Simulation summary

crystal & space group & functional & DOS(EF) [per eV per atom] \\
\hline
bcc Fe & Im-3m & r2SCAN meta-GGA & 0.73 \\
LaYMn2Si2C & Cm & r2SCAN meta-GGA & 0.21 \\
SrAg2Al2 & I4/mmm & r2SCAN meta-GGA & 0.47 \\
Ca6Pd5Zn & Immm & r2SCAN meta-GGA & 0.31 \\
Ba2CuIO6 & I4/mmm & r2SCAN meta-GGA & 0.13 \\
VFePt3 & C2/c & r2SCAN meta-GGA & 0.73 \\
MgPd14Ga & P4/mmm & r2SCAN meta-GGA & 1.13 \\
Sr5Al5Sn & P-6m2 & r2SCAN meta-GGA & 0.35 \\